Simulation summary

cubic yttrium sesquioxide (space group Ia-3), nitrogen–fluorine complex (NO–FO), charge -1, spin 1/2, about C1 symmetry, nucleus: Y with 5 O at 2.22 to 2.35 Å and 1 F at 2.43 Å, 4.02 Å from the atom with the most spin by DD-PBE0 on HSE06 geometries (remark: hardly checked against measurements for such a metal; this charge is never the stable one; the orbital term is left out, and may be large; the isotropic part lacks core polarization) → ⁸⁹Y isotropic hyperfine coupling constant -32.7 MHz, A<sub>dip</sub>(⁸⁹Y) (A∥ = A<sub>iso</sub> + 2A_dip) -3.50 MHz
α-cristobalite SiO2(101) with 4.9 single silanols per nm², band of the antisymmetric C-H stretch of CH3 bonded to Si (6 modes per cell) at the reacting site after the step Hf-O-H* + SiMe3(NMe2) → Hf-O-SiMe3* + HNMe2 (earlier: HfCl4 binds at O-H and loses Cl as HCl, then H2O replaces the grafted group's Cl with OH, releasing HCl (three times)), 1.6 nm² cell by r²SCAN+rVV10 (remark: such values missed their lab check in r2SCAN+rVV10; the product may have lower forms) → intensity-weighted average harmonic wavenumber 3094 cm⁻¹, anharmonic wavenumber estimated from a Morse potential 2967 cm⁻¹, harmonic wavenumber after deuteration (H → D) 2288 cm⁻¹
a free-standing (001) film of 6 cation layers cut from polar orthorhombic (Pca21) Hf0.5Zr0.5O2, polar axis c, Hf and Zr in alternate planes, 1×2 cell, with 2 × (OH⁻ added on the positive face and H⁺ added on the negative face), doped with 2 Dy for Hf and 1 O vacancy per 53 Å² cell, dopants in the outermost cation layer at the polarization's negative face by r²SCAN+rVV10 (remark: this method missed its lab check; includes a lasting rearrangement of the host; includes the doped film's leaving its phase with the dopants in the middle; includes a move of the O vacancy to the surface with the dopants in the middle) → Dy segregation energy from the middle of the slab, negative values favourable -0.185 eV per Dy
(100) surface of silicon, initially bare with p(2×2) buckled dimers, after addition of 8.5 fluorine atoms per square nanometer, one impact of a neutral 25 eV Ar atom, normal incidence, impact parameter 0.78 Å to F (1.4 Å above the top) and 0.24 Å to Si (0.1 Å below the top), slab at 0 K, at the instant of peak force on the projectile by RPBE on r²SCAN geometries (remark: not checked against measurements; one trajectory, not a mean) → relative potential energy (reference: substrate at rest, projectile far from the surface) 7.71 eV
elementary step SiHCl<sub>3</sub>* → SiCl<sub>3</sub>* + H* on the Ir-precovered (19.1 per nm²) Si-terminated IrSi(011) surface, axes b < a < c, slab cell with a surface area of 1.57 nm² by harmonic transition-state theory on RPBE//rev-vdW-DF2 (remark: the surface itself rearranges; it may split as it lands; may be too fast, as any rise to the separated fragments isn't counted; further bonds break past the saddle; the reactant is unbound in this method, so this means little) → log10 k<sub>fwd</sub> (s⁻¹) at 200 °C 9.5, log10 k<sub>fwd</sub> (s⁻¹) at 300 °C 10.0, log10 k<sub>fwd</sub> (s⁻¹) at 400 °C 10.3
Ru(acac)3 adsorbed on Ru(10-15) precovered with 4.1 CH3 per nm², 1.69 nm² cell, acac: acetylacetonate by r²SCAN+rVV10//rev-vdW-DF2 (remark: the same calculation in rev-vdW-DF2 missed its lab check on clean surfaces) → adsorption energy E<sub>ads</sub> (negative = bound) -3.86 eV, adsorption energy difference from the bare surface (positive if weaker) 2.56 eV
TiSi (space group Pnma), Co on Si's site by optB86b-vdW on r²SCAN geometries (remark: not checked against measurements) → Co impurity formation energy, referenced to bulk Co and bulk Si 1.09 eV
α-aluminum(III) oxide, yttrium–carbon complex (YAl–CO), charge 0, spin 1, about C1 symmetry, nucleus: Al with 5 O at 1.85 to 2.03 Å and 1 C at 1.93 Å, 1.93 Å from the atom with the most spin by r²SCAN on HSE06 geometries → e²qQ/h of ²⁷Al -11.9 MHz, spin density integrated over the atom's Voronoi cell 0.005 electrons
single Zr adatom on clean tetragonal W<sub>2</sub>N(001) (β-Mo<sub>2</sub>N structure) by RPBE (remark: the same calculation in r2SCAN+rVV10 missed its lab check on barriers; the surface is metastable, as it has a lower form) → ΔE<sub>hop</sub>, easy direction 0.950 eV
gaseous Zn(vinyl)2, name: divinylzinc by G0W0@ωB97X-D3(BJ)//ωB97X-D3(BJ) (remark: not checked against measurements) → E<sub>B</sub> of occupied level 8 (numbered from the HOMO, degenerate levels grouped) 16.6 eV, E<sub>B</sub> of occupied level 9 (numbered from the HOMO, degenerate levels grouped) 16.9 eV, E<sub>B</sub> of occupied level 10 (numbered from the HOMO, degenerate levels grouped) 16.9 eV, E<sub>B</sub> of occupied level 11 (numbered from the HOMO, degenerate levels grouped) 18.6 eV, E<sub>B</sub> of occupied level 12 (numbered from the HOMO, degenerate levels grouped) 18.9 eV, E<sub>B</sub> of occupied level 13 (numbered from the HOMO, degenerate levels grouped) 23.9 eV
beta-gallium sesquioxide, substitutional arsenic on the gallium site (AsGa), charge +1, spin 1/2, on the Ga site with 4 O at a mean 1.84 Å, about Cs symmetry, nucleus: As with 4 O at 1.77 to 1.92 Å, part of the defect and with the most spin by PBEsol on HSE06 geometries (remark: this charge is never the stable one) → ⁷⁵As nuclear quadrupole coupling constant -27.5 MHz, spin density integrated over the atom's Voronoi cell 0.286 electrons
m-hafnium(IV) oxide, copper–lutetium complex (Cu<sub>i</sub>–Lu<sub>Hf</sub>), charge -2, atom: Cu with 4 O at 1.96 to 2.38 Å, 4 Hf at 2.55 to 2.79 Å and 1 Lu at 2.60 Å, part of the defect by r²SCAN → ground-state q<sub>Bader</sub>(Cu) -0.04 e
diffusion of the pair of substitutional Cu and a vacancy on Co sites in bulk fluorite CoSi2 by r²SCAN (remark: not checked against measurements) → migration activation energy 2.81 eV
reaction Cu(Me-amd)* → Cu(CH3NC(CH3)NCH2)* + H* on Al/Cu-terminated η2-CuAl(001) (axes b < c < a), Me-amd: N,N'-dimethylacetamidinate by harmonic transition-state theory on RPBE//rev-vdW-DF2 (remark: the barrier may be too low, as DFT didn't follow the whole path) → log10 k<sub>fwd</sub> (s⁻¹) at 200 °C -0.3, log10 k<sub>fwd</sub> (s⁻¹) at 300 °C 2.0, log10 k<sub>fwd</sub> (s⁻¹) at 400 °C 3.7, log10 of the reverse rate constant in s⁻¹ at 300 °C, per site at unit coverages 2.6, log₁₀ of the surface reaction probability per collision from the gas phase at 300 °C 0.0
free-standing (101) slab of tetragonal (P42/nmc) Hf<sub>0.5</sub>Zr<sub>0.5</sub>O<sub>2</sub> with 6 cation layers, indexed on a 3.6 × 3.6 × 5.2 Å cell, Hf and Zr in alternate planes, with 2 H2O taken up on each face, doped with 2 Gd for Hf and 1 O vacancy per 45 Å² cell, dopants in the middle layers by LDA on r²SCAN+rVV10 geometries (remark: not checked against measurements) → solution energy with chemical potentials set by bixbyite-type Gd<sub>2</sub>O<sub>3</sub> and m-HfO<sub>2</sub> -0.442 eV per Gd
copper (space group Fm-3m), Mn-Mn pair (Mn on Cu's site), spin-up/spin-down pair at r = 2.58 Å, sites 2.53 Å apart in the undistorted lattice, 4 matrix atoms neighbouring both, periodic cell of 108 sites by r²SCAN (remark: not checked against measurements) → E_↑↑ − E<sub>current</sub> 0.123 eV